Simulation summary

one H substituting for O in amorphous Al-Sn-Zn oxide (Al:Sn:Zn = 1:2:4), Fermi level at Ec, μ referenced to ½E[O2] and ½E[H2] / HISS (remark: a learned potential made the glass; not checked against measurements) / standard deviation of the formation energy over sites, charge state +1: 0.20 eV
elementary step MoO2I* + * → MoOI* + O* on Mo(111) / r2SCAN+rVV10//rev-vdW-DF2 (remark: the same calculation in rev-vdW-DF2 missed its lab check; a pose with a barely broken bond is lower) / ETS − EIS, with the adsorbed reactant as initial state: 0.76 eV
oxygen vacancy (V_O) in the vicinity of the GeO2/Ge(001) interface, 1.9 Å into a-GeO2 from interface 1, 2 Ge neighbors, EF = E_VBM(Ge), O2 molecule reference / HISS (remark: one site in one model; not checked against measurements) / formation energy (q = 0): 3.03 eV
substitutional Be on the W site in amorphous W4N, unweighted average over sites / RPBE on r2SCAN geometries (remark: not checked against measurements; a learned potential made the glass; sites were chosen for an easy hop of the host's atom) / solute–vacancy binding energy for an adjacent W vacancy (positive = attraction): -0.18 eV / migration barrier into a neighboring W vacancy: 0.46 eV / ΔQ relative to W self-diffusion (ΔEm − Eb, vacancy mechanism, Eb > 0 for attraction): -0.10 eV
reconstructed C54 TiSi2(001) slab with 7.7 N per nm² adsorbed, reaction NH3(g) → N(surface) + 3/2 H2(g), 1.57 nm² supercell / RPBE//r2SCAN+rVV10 (remark: not checked against measurements; a rebuilt layer, which a real surface needn't reach) / mean reaction energy between zero coverage and this coverage: -0.14 eV
otherwise H-terminated Si(001)-2×1, band of the antisymmetric Si-C stretch of C bonded to four Si (mixed with the rock of SiH2 bonded to C and Cl; the higher in wavenumber of 2 such; one mode per cell) at the reacting site after the step SiH2Cl2(g) → SiH2Cl* + Cl* (at the two atoms of one dimer (bare Si and bare C)), 2.4 nm² surface cell / r2SCAN+rVV10 (remark: the product may have lower forms) / ν̃_harm: 638 cm^-1 / vibrational wavenumber in the harmonic approximation with hydrogen exchanged for deuterium: 616 cm^-1
Ge(100)-2×1 surface saturated with H–Ge–Ge–SH dimers, all oriented the same way within a row, Zn atom (in C2H5Zn; bonded to C, and to 2 S of the surface) of the adsorbed product of the step S-H* + ZnEt2 → S-ZnEt* + C2H6, areal coverage of 0.78 per square nanometer / r2SCAN ΔSCF on r2SCAN+rVV10 geometries (remark: its lab check passed, but had no case like this; its calibration, in a metal, may not carry over; the product may have lower forms) / Zn 2p3/2 binding energy (referenced to the vacuum level of the adsorbate-free surface, calibrated to one measured line): 1026.92 eV
gas-phase dissociative ionization e⁻ + Hf(NMe2)3(OAc) → Hf(NMe2)3 + OAc⁺ (rearranged) + 2 e⁻ / r2SCAN-D4//ωB97X-D3(BJ) (remark: not checked against measurements) / Eth (thermochemical, 0 K): 13.50 eV
gaseous Cu(nacnac)(NCMe), name: (acetonitrile)(N,N'-dimethyl-2,4-pentanediiminato)copper / ωB97M-V//ωB97X-D3(BJ) (remark: the ion is at best metastable) / N 2p weight in the excess-electron MO of the relaxed anion: 49 % / C 2p weight in the excess-electron MO of the relaxed anion: 18 % / Cu 4s weight in the excess-electron MO of the relaxed anion: 10 % / C 2s weight in the excess-electron MO of the relaxed anion: 8 % / Cu 3d weight in the excess-electron MO of the relaxed anion: 6 % / contribution from outside the free atoms' occupied shells to the extra electron's orbital in the optimised anion: 5 %
CH3C(CH)C(CH)CH3 on the Al/Ru-terminated (110) surface of RuAl / rev-vdW-DF2 (remark: this method missed its lab check) / energy of formation from CH4(g) and H2(g): 4.55 eV
methylated silica glass (SiCOH) with equal numbers of methyl groups and Si atoms (simulation cell Si22C22O33H66), one NO molecule, transition-state structure in one cell's limiting constriction, whose centre lies 1.68 Å from the nearest atom of the undistorted network, shortest contact 2.50 Å from guest O to host H / r2SCAN+rVV10 (remark: the glass is a bond-switching model; the search can miss sites where the gas takes an electron or reacts; what the saddle joins is unconfirmed; one of the path's saddles is unconfirmed, so the barrier may be too low; a lower path may be missing; the top is approximate, as no saddle converged) / net AIM charge on the molecule: -0.03 e / retained fraction of the free molecule's spin moment, m/m_free: 0.97 / intramolecular bond distance: 1.164 Å / largest atomic displacement u_max (glass atoms only): 1.23 Å / glass strain energy: 0.19 eV
OsAl (Pm-3m), V migration by the vacancy mechanism, on Al's site, paired with a vacancy of Al / r²SCAN / Bader atomic charge of vanadium in the transition-state configuration: 1.19 e / μ(V) at the transition state: 0 μB / relaxation volume ΔV_rel at the transition state: 0.5 Å³ / minimum V-Os distance at the transition state: 2.31 Å